DFT results

amorphous In-Ga-Zn-O (In:Ga:Zn = 1:3:2), O atom (bonded to 1 In and 2 Ga; 3.00 Å from the defect) at an O vacancy holding two H (charge 0; as two H on metals; the missing O was bonded to 2 In and 1 Ga; nearest metals In at 1.8 Å, Ga at 1.8 Å, In at 2.3 Å, Ga at 3.1 Å and Ga at 3.2 Å) by HSE06 on r2SCAN geometries (remark: such values missed their lab check; a learned potential made the glass) -> ¹⁷O quadrupole coupling constant (C_Q) 5.79 MHz
wurtzite Al₀.₆₇Sc₀.₃₃N containing 4.17 at.% yttrium relative to total cations, stress-free, one quasi-random Al30Sc16Y2N48 cell, lowest unconstrained path found for polarization reversal in 48 formula units by HSE06 on r2SCAN+rVV10 geometries (remark: not checked against measurements) -> activation barrier for ferroelectric switching 58.8 meV per formula unit
reaction Cu(hfac)2* → Cu(hfac)* + hfac* on Al-terminated θ-CuAl2(001) precovered with 2.7 CH3 per nm², 1.83 nm² cell, hfac: hexafluoroacetylacetonate by harmonic transition-state theory on r2SCAN+rVV10//rev-vdW-DF2 (remark: the same calculation in rev-vdW-DF2 missed its lab check on clean surfaces' barriers; the saddle has no imaginary mode on a rigid slab; the surface itself rearranges; may be too fast, as any rise to the separated fragments isn't counted) -> decadic logarithm of the reactive sticking coefficient at 300 °C in the absence of blocking by the layer 0.0
gas-phase dissociation Ga(OiPr)2⁺ → Ga(OiPr)⁺ + OiPr by ωB97M-V//ωB97X-D3(BJ) (remark: not checked against measurements) -> dissociation energy at 0 K 3.55 eV
rock-salt LuS (space group Fm-3m) by r²SCAN (remark: not checked against measurements; the phonons aren't converged) -> ρ₀λ figure of merit in the constant-mean-free-path approximation 9.34 ×10⁻¹⁶ Ω m²
β-Si3N4(0001) with 6.0 NH2 and 6.0 NH per nm², band of the N-H stretch of weakly hydrogen-bonded NH bonded to two Si (mixed with the antisymmetric N-H stretch of NH2 bonded to Hf and Si; one mode per cell) at the reacting site after the step N-H* + Hf(NEtMe)4 → N-Hf(NEtMe)3* + HNEtMe, 1.5 nm² cell by r2SCAN+rVV10 (remark: the product may have lower forms) -> mean bond length ⟨r⟩ of the stretching bonds 1.012 Å, longitudinal interatomic force constant (Cartesian IFC) of the bond 41.1 eV/Å², assigned motion's contribution to the vibrational band 68 %, H···N H-bond distance 2.22 Å
pair of bare Ru(0001) and, as its reference, amorphous SiO₂ with 4.1 OH/nm², initial uptake of tricarbonyl(2,3-dimethylbutadiene)ruthenium after the inhibitor acetic acid (100 Pa; a full layer wherever it stays), precursor at 10 Pa by transition-state theory on rev-vdW-DF2//r2SCAN+rVV10 (no better than guessing on published processes) (remark: this method missed its lab check on sticking probabilities; first steps on ideal surfaces, not a film's selectivity; one patch of a glass that a learned potential made; the slab has a lower form; this approach missed its lab check on selectivity; uptake on Ru(0001) is rough; uptake on SiO2 may be too high) -> log10 uptake rate on Ru(0001) minus log10 uptake rate on SiO₂ at 150 °C -14.5
uncovered (0001) face of ruthenium, C atom (in C5H16NSi2; bonded to 3 H and Si; one of 5 alike) of reacted SiMe3(NHSiMe3) (split into C5H16NSi2 (on Ru) and CH3 (on Ru)), coverage 0.99 per nm² by r2SCAN+rVV10 (remark: other products may be lower) -> min. C-H bond distance 1.09 Å, distance from C to its farthest bonded H neighbor 1.10 Å, bond distance R(C–Si) 1.86 Å, height z (z = 0 at the top heavy atom of the adsorbate-free surface) 3.4 Å
otherwise H-covered Si(001)-2×1, reaction SiH3* + H* → SiH2* + H2(g) (elimination from an adsorbed fragment; the group's H leaves with the other site's H) at the two atoms of one dimer (Ge-SiH3 and Ge-H), 2.36 nm² cell by r2SCAN+rVV10 (remark: not checked against measurements; a spin crossing wasn't calculated; a structure isn't fully relaxed; the path's product lies well above the lowest) -> E_a,rev (from adsorbed products) 0.10 eV
monoclinic (P21/c) HfO2 with Y on 12.5% of the cation sites and compensating vacancies on 3.12% of the O sites, stress-free, one quasi-random Hf28Y4O62 cell by r2SCAN+rVV10 -> ε_r^S (static, mean) 17.1, lowest principal static dielectric constant at constant strain 14.8, middle eigenvalue of the static dielectric tensor at fixed strain 17.5, largest principal low-frequency dielectric constant, clamped (fixed strain) 18.9
isolated neutral Rh–Pt diatomic system, lowest electronic state found, positive if the Pt end is positive by scalar-relativistic r2SCAN -> electric dipole moment μ(r = 0.4 Å) -0.46 D, electric dipole moment μ(r = 0.45 Å) -0.31 D, electric dipole moment μ(r = 0.5 Å) -2.72 D, electric dipole moment μ(r = 0.6 Å) 1.08 D, electric dipole moment μ(r = 0.7 Å) -1.89 D, electric dipole moment μ(r = 0.8 Å) -1.24 D
excess oxygen atom in a-Mo₂C, in one cell, at the highest saddle of the easiest endless path, with nearby atoms Mo 1.96, Mo 1.99, Mo 2.16, C 2.24, Mo 2.40 Å away by r²SCAN (remark: a learned potential made the glass) -> Bader atomic charge q(O) -1.15 e, approximate partial volume of O 8.7 Å3, maximum atomic displacement in the host (occurring for C) 1.69 Å
gas-phase EI fragmentation pathway TeO₂(OH) + e⁻ → TeO(OH) + O⁺ + 2e⁻ by r2SCAN-D4//ωB97X-D3(BJ) (remark: not checked against measurements) -> thermodynamic threshold energy at 0 K 16.38 eV
amorphous Al₂O₃ surface with an OH density of 7.2 nm⁻², reaction [C4H9O3P]H* + MoO2Cl2 → [C4H9O3P]MoO2Cl* + HCl at a full inhibitor layer of butylphosphonic acid (bound by BuPO3H2 + OH* → PC4H10O3* + H2O; 5.4 per nm²), less one molecule per cell,, 1.11 nm² cell, gas at 10 Pa by transition-state theory on HSE06-D3(BJ)//r2SCAN+rVV10 (remark: not checked against measurements; no saddle was found; one patch of a glass that a learned potential made; the products lie above the transition state; the reference layer relaxed to a lower form; the slab has a lower form; with estimated vibrations) -> log10 of the reaction probability at 400 °C -2.3
Au₂Ni₄Si₇ (space group C2/m), r2SCAN structure, axes b < c < a by r2SCAN + Boltzmann transport with a constant mean free path (remark: not checked against measurements) -> Δρ_⊥/ρ_0 (orbital, averaged over three axes, Bλ = 100 T·nm) 1.6 %, Δρ_⊥/ρ_0 (orbital, averaged over three axes, Bλ = 1000 T·nm) 40 %, three-axis-averaged longitudinal orbital magnetoresistance at Bλ = 100 T·nm 0.85 %, three-axis-averaged longitudinal orbital magnetoresistance at Bλ = 1000 T·nm 18 %
gaseous (CH3)2NC(NH)NCH(CH3)2 by ωB97M-V//ωB97X-D3(BJ) (remark: not checked against measurements) -> adiabatic electron affinity 2.09 eV
hydroxylated monoclinic ZrO2(-111), with 4.5 bridging OH per nm², carrying the product of O-H* + MoO2Cl2 → O-MoO2Cl* + HCl, reaction MoO2Cl* + H2 → (MoO2Cl·H2)* (with its H-H bond parted), 1.33 nm² cell by optB88-vdW//r2SCAN+rVV10 (remark: not checked against measurements; a structure isn't fully relaxed; the precursor's own reaction is doubtful) -> reaction energy from the separated reactants to the adsorbed products 0.34 eV
the reaction AlH(N(CH3)3)* → AlH* + N(CH3)3* on Co(0001) by RPBE//rev-vdW-DF2 -> activation energy from the adsorbed reactant 0.71 eV
process e⁻ + RuH(PF₃)₃ → RuH(PF₃)₂⁻ + PF₃ (DEA, gas phase) by PBE0-D3(BJ)//ωB97X-D3(BJ) (remark: not checked against measurements) -> thermodynamic threshold energy at 0 K -0.39 eV
LaPdSn (space group Pnma), r2SCAN structure, axes b < a < c by HSE06 + Boltzmann transport with a constant mean free path (remark: not checked against measurements) -> Δρ_⊥/ρ_0 (orbital, averaged over three axes, Bλ = 100 T·nm) 2.8 %, Δρ_⊥/ρ_0 (orbital, averaged over three axes, Bλ = 1000 T·nm) 58 %, three-axis-averaged longitudinal orbital magnetoresistance at Bλ = 100 T·nm 1.4 %, three-axis-averaged longitudinal orbital magnetoresistance at Bλ = 1000 T·nm 25 %
ligand-exchange pathway from WOCl₄ + AlH₃ to WH(O)Cl₃ + AlH₂Cl in the gas phase by transition-state theory with Eckart tunneling on CCSD(T)//ωB97X-D3(BJ) (ωB97X-V for some structures) (remark: not checked against measurements; in ωB97M-V at 300 °C it's limited by collisions, so only an upper bound; overstated, as the saddle lies below the reactants; its basis overbinds saddles with such heavy atoms, so the barrier is probably too low) -> log10 k_HPL at 100 °C (k in cm³/molecule/s) -9.4, log10 k_HPL at 200 °C (k in cm³/molecule/s) -9.3, log10 k_HPL at 300 °C (k in cm³/molecule/s) -9.3, log10 k_HPL at 400 °C (k in cm³/molecule/s) -9.3
h-BN-like bulk Al₀.₆₇Sc₀.₃₃N (layers kept flat) with 4.17% cation-site Be and 4.17% anion-site O substitution, stress-free, one quasi-random Al30Sc16Be2N46O2 cell by r2SCAN+rVV10 (remark: not checked against measurements) -> E − E_wz 89.1 meV per formula unit
RuAl (space group Pm-3m), in shear on (110) along [001], other stresses relaxed by RPBE (remark: past the first instability in r2SCAN) -> τ_true(γ = 21%) 16.2 GPa, τ_true(γ = 24.5%) 16.0 GPa, τ_true(γ = 28%) 15.6 GPa
am-InGaZnO₄, Zn atom (bonded to 5 O at 2.01 to 2.23 Å), defect-free, quenched sample 5 by HSE06 on r2SCAN geometries (remark: such values missed their lab check; a learned potential made the glass) -> QCC C_Q for Zn-67 18.0 MHz
CH₃C(CH)NC(CH₃)N* → CH₃C(CH)N* + CH₃CN* on Al/Ni-terminated NiAl(110) by r2SCAN+rVV10//rev-vdW-DF2 (remark: the same calculation in rev-vdW-DF2 missed its lab check) -> activation energy from the adsorbed reactant 1.37 eV
rupture of the Si–N linkage of Si(NHSiH₃)₂F-NHSiH₃, a molecular model of silicon nitride, by HF together with acetic acid in aqueous medium, 3 further explicit waters, etchant at 1 mol/L, its parts already together, an alternative to the lowest path found, associative path by ωB97M-V/SMD//B3LYP-D4 (remark: this method missed its lab check; ωB97M-V's Si-N barriers are far below those from measured etch rates) -> Gibbs free energy barrier at 25 °C (largest rise from the reactants or any preceding minimum) 46.5 kJ mol⁻¹
RuO(OH)₂ → Ru(OH)₂ + O (gas phase) by ωB97M-V//ωB97X-D3(BJ) (remark: not checked against measurements; a ground state's spin is unsure) -> dissociation energy at 0 K 4.48 eV
AlBr₂ adsorbed on the W(110) surface by optB88-vdW//rev-vdW-DF2 (remark: the same calculation in rev-vdW-DF2 missed its lab check; a bond is so stretched that an adsorbate may be little more than its pieces; some starts fell apart, so it may be short-lived) -> reaction energy of formation from solid aluminum, gaseous HBr and gaseous H₂ -4.43 eV
formation of cyclo[C(CC)CCCHCHCH]* and H* from cyclo[C(CHC)CCCHCHCH]* on the Mo(321) facet by harmonic transition-state theory on r2SCAN+rVV10//rev-vdW-DF2 (remark: the same calculation in rev-vdW-DF2 missed its lab check on barriers) -> log10 of the forward rate constant in s⁻¹ at 200 °C 3.2, log10 of the forward rate constant in s⁻¹ at 300 °C 5.0, log10 of the forward rate constant in s⁻¹ at 400 °C 6.2, base-10 logarithm of the per-site reverse rate constant in s⁻¹ at 300 °C and unit coverages 1.7
gas-phase reaction AlH(N(CH3)2)2 → Al(N(CH3)2)2 + H by a collision-limit estimate on CCSD(T)//PBE0-D3(BJ) with Lindemann falloff (remark: not checked against measurements) -> log10 of the upper-bound first-order rate constant (s⁻¹) at 300 °C under 100 Pa of N₂ -16.5
clean (-111)-oriented monoclinic HfO₂ surface, surface Hf atom (bonded to 5 O, and to 2 F of the adsorbate; 1.3 Å below the adsorbate-free surface's top heavy atom) beside reacted ClF3 (split into ClF (on O) and 2 × F (on Hf)), coverage 0.76 per nm² by HSE06 ΔSCF on r2SCAN+rVV10 geometries (remark: its lab check passed, but had no case like this; its calibration, in a metal, may not carry over; other products may be lower; less sure for a transition metal in a compound) -> Hf 4f7/2 core-level binding energy (CLBE, from the surface's pre-adsorption vacuum level, aligned to one measured peak) 21.84 eV
w-AlN, H-vacancy pair (Hᵢ–V_{Al}), charge +1, spin 3/2, about Cs symmetry, nucleus: Al with 4 N at 1.87 to 1.88 Å, 1.88 Å from the atom with the most spin, mean of 2 alike, the higher in isotropic coupling's size of 2 such by DD-PBE0 on HSE06 geometries (remark: a state with opposed spins is lower; the ground state is unsure; the sign means little, as η is near 1) -> aluminum-27 nuclear quadrupole coupling eQV_zz/h 3.02 MHz